| compound | system | functional | remark | gallium-71 quadrupolar coupling C_Q [MHz] |
|---|---|---|---|---|
| amorphous indium gallium zinc oxide with an atomic ratio of In:Ga:Zn = 3:2:1 | Ga atom (bonded to 5 O at 1.85 to 2.15 Å), defect-free, quenched sample 6 | r2SCAN with semicore states | such values missed their lab check; a learned potential made the glass | -6.2 |